Simulation summary

Task: estimate the PET-OMat-S (machine-learned potential) result for NbNi3Si2 in C2/m, monoclinic.
Answer: polycrystalline shear modulus in the Voigt-Reuss-Hill approximation 75.57 GPa, polycrystalline Young's modulus (Hill) 200.1 GPa, ν (Hill average) 0.324, polycrystalline P-wave velocity 6.399 km s⁻¹, transverse acoustic velocity vT in polycrystalline form 3.263 km s⁻¹ and θD from the mean sound velocity 466.8 K

Q: What does r²SCAN+rVV10 give for alpha-CF4 (+0.5% (001) biaxial strain)?
A: The strain energy Es is 0.039 meV/atom and the average in-plane stress (tensile positive) is 0.104 GPa.